{"formula": "TiSbS₂", "sg": "R3̄m", "xc": "r2SCAN meta-GGA", "remark": "metallic, and in good metals electrons carry most of the heat", "bulk over shear modulus": 2.77, "longitudinal sound speed [km/s]": 4.86, "transverse sound speed [km/s]": 2.40, "mean sound speed [km/s]": 2.69, "Debye temperature [K]": 291, "minimum lattice thermal conductivity [W/(m K)]": 0.71}
{"formula": "YNi4Sn", "sg": "Cmmm", "xc": "r2SCAN meta-GGA", "remark": "metallic, and in good metals electrons carry most of the heat", "bulk over shear modulus": 2.22, "longitudinal sound speed [km/s]": 5.38, "transverse sound speed [km/s]": 2.85, "mean sound speed [km/s]": 3.19, "Debye temperature [K]": 385, "minimum lattice thermal conductivity [W/(m K)]": 1.0}